Calculated properties

Compound, Symmetry, System, Functional, Remark, Substitutional energy [eV]
BeAs₂, "C2/c, monoclinic", "antimony at the arsenic position (site 2 of 5), 1/16 substitution", LAK, doubtful: it includes the strain energy of another functional's geometry, 0.53